Calculated properties

[HSE06 (relaxed in HSE06)] H_i in a-In-Ga-Zn-O (In:Ga:Zn = 2:2:1), number of atoms: 168, sample index: 8, Fermi level: CBM, reference: ½H2 (remark: a learned potential made the glass; the activation energy is too high, to judge by measurements): lowest formation energy plus long-range migration barrier (charge +1) = 0.19 eV
[DD-PBE0] H_i in a-In-Ga-Mg-O (In:Ga:Mg = 1:1:1), number of atoms: 154, sample index: 5, Fermi level: CBM, reference: ½H2 (remark: a learned potential made the glass; the activation energy is too high, to judge by measurements on In-Ga-Zn oxides): lowest formation energy plus long-range migration barrier (charge +1) = 1.27 eV
[DFT (r2SCAN)] H interstitial in low-density amorphous InGaZnO4 (5.24 g/cm³), number of atoms: 168, sample index: 2, Fermi level: CBM, reference: ½H2 (remark: a learned potential made the glass; the activation energy is too high, to judge by measurements): lowest formation energy plus long-range migration barrier (charge +1) = 0.13 eV
[HSE06 (relaxed in HSE06)] interstitial H in non-crystalline In-Mg oxide of metal ratio In:Mg = 5:1, number of atoms: 145, sample index: 4, Fermi level: CBM, reference: ½H2 (remark: a learned potential made the glass; the activation energy is too high, to judge by measurements on In-Ga-Zn oxides): lowest formation energy plus long-range migration barrier (charge +1) = -0.04 eV
[HISS] H_i in a-In-Ga-Zn-O (In:Ga:Zn = 5:1:3), number of atoms: 168, sample index: 1, Fermi level: CBM, reference: ½H2 (remark: a learned potential made the glass; the activation energy is too high, to judge by measurements): lowest formation energy plus long-range migration barrier (charge +1) = 0.18 eV
[HSE06 (relaxed in HSE06)] interstitial H in non-crystalline In-Ga oxide of metal ratio In:Ga = 1:1, sample mean, E_F at the conduction-band edge, referenced to ½H2 (remark: a learned potential made the glass; the activation energy is too high, to judge by measurements): lowest formation energy plus long-range migration barrier (charge +1) = 0.34 eV
[hybrid DFT (HSE06)] interstitial H in amorphous In-Zn oxide (In:Zn = 1:5), 150-atom sample no. 6, Fermi level at the conduction band minimum, against ½H2 (remark: a learned potential made the glass; the activation energy is too high, to judge by measurements): lowest formation energy plus long-range migration barrier (charge +1) = -0.02 eV